First-principles data

Task: estimate the r2SCAN result for Ga on N's site in wurtzite GaN (P63mc) (in its lowest form at each charge) (remark: not checked against measurements).
Answer: relaxation volume in charge state 0 18.3 Å^3, slope of the defect formation energy versus biaxial strain in the (001) plane (tensile positive) for charge state 0 -245 meV/% and strain derivative of the defect formation energy under uniaxial tension along [100], charge state 0 -83 meV/%

Task: estimate the ωB97M-V//ωB97X-D3(BJ) result for the abstraction SiCl₄(g) + H(g) → SiCl₃(g) + HCl(g).
Answer: Eckart tunnelling correction κ for the highest-energy TS at 100 °C 1.3, Eckart tunnelling correction κ for the highest-energy TS at 200 °C 1.2, Eckart tunnelling correction κ for the highest-energy TS at 300 °C 1.1 and Eckart tunnelling correction κ for the highest-energy TS at 400 °C 1.1

Q: What does r2SCAN give for TaN (Fm-3m, cubic) ((110)[1-10] shear loading, all other σij = 0) (remark: in r2SCAN the structure is unstable, or nearly so, even before it's strained)?
A: The strain energy at 1.4% shear strain is 2.0 meV per atom, the strain energy at 3.5% shear strain is 12.3 meV per atom, the strain energy at 7% shear strain is 45.2 meV per atom, the strain energy at 10.5% shear strain is 90.6 meV per atom, the strain energy at 12.2% shear strain is 116.6 meV per atom and the strain energy at 13% shear strain is 128.0 meV per atom.

Task: estimate the harmonic transition-state theory on r²SCAN+rVV10//rev-vdW-DF2 result for the decomposition of chemisorbed or physisorbed AlH₃F to surface-bound AlH₂F and H on Al/Rh-terminated RhAl(110) (remark: the same calculation in rev-vdW-DF2 missed its lab check on barriers).
Answer: log10 kf(200 °C) in s⁻¹ 12.6, log10 kf(300 °C) in s⁻¹ 12.7, log10 kf(400 °C) in s⁻¹ 12.8 and log10 of the reverse reaction rate per site in s⁻¹ at unit coverages and 300 °C 7.7

Task: estimate the HSE06-D3(BJ)//r²SCAN+rVV10 result for the reaction SiH4(g) → SiH3* + H* (dissociative adsorption) at the two atoms of one dimer (bare Ge and bare Ge) on otherwise H-covered Si(001)-2×1 (2.36 nm² cell) (remark: not checked against measurements).
Answer: precursor-state adsorption energy before reaction (negative = bound) -0.40 eV and ΔE_rxn from the separated reactants to the product -1.92 eV

Task: estimate the DD-RSH-CAM result for a phosphorus atom occupying a silicon lattice site (PSi) in B20 RuSi (remark: an unsure finite-size correction; spin-orbit coupling matters here, and is left out; a less sure level; this method missed its lab check).
Answer: trap level Et − Ev (1+/0) 0.31 eV and trap depth Ec − Et (1+/0) 0.16 eV

Q: What does r2SCAN give for decohesion at a (111) layer of germanium atoms substituting for copper in Cu (Fm-3m, cubic) (Γ_Ge = 4.52 nm⁻² (1 per 4 primitive 2D cells), cell charge q = 0, cleaved between atomic planes spaced by 2.06 Å)?
A: The cleavage stress σ at an opening of 0.25 Å (unrelaxed) is 16.1 GPa, the cleavage stress σ at an opening of 0.45 Å (unrelaxed) is 18.6 GPa, the cleavage stress σ at an opening of 0.65 Å (unrelaxed) is 17.5 GPa, the cleavage stress σ at an opening of 0.9 Å (unrelaxed) is 14.4 GPa, the cleavage stress σ at an opening of 1.4 Å (unrelaxed) is 8.41 GPa and the cleavage stress σ at an opening of 2.2 Å (unrelaxed) is 2.76 GPa.

Task: estimate the LAK on r²SCAN geometries result for a Ga atom (bonded to 5 O; to 4 O without the defect; 3.96 Å from the defect) at an O vacancy (charge +2; the missing O was bonded to 3 In; nearest metals In at 2.2 Å, In at 2.3 Å, In at 2.4 Å, Zn at 2.8 Å and Ga at 3.4 Å) in InGaZnO₄ (amorphous, quench rate = 3 K/ps) (remark: such values missed their lab check; a learned potential made the glass; includes a lasting rearrangement of the glass).
Answer: ⁷¹Ga quadrupolar coupling constant C_Q -10.1 MHz